Calculated properties

Within TASK, interstitial-type H defect near the interface of an orthorhombic Hf$_{0.5}$Zr$_{0.5}$O$_2$(100) layer on non-crystalline SiO$_2$ (distance to interface 1 = 0.9 Å, in a-SiO$_2$, CN(O) = 1 at q = +1, CN(Si) = 1 at q = -1) (remark: one site in one model; shallow levels aren't counted) is found to have a lowest-energy charge state with the Fermi level at the valence-band maximum of orthorhombic Hf$_{0.5}$Zr$_{0.5}$O$_2$ of 1 e and a stable charge state with the Fermi level at the CBM of orthorhombic Hf$_{0.5}$Zr$_{0.5}$O$_2$ of -1 e.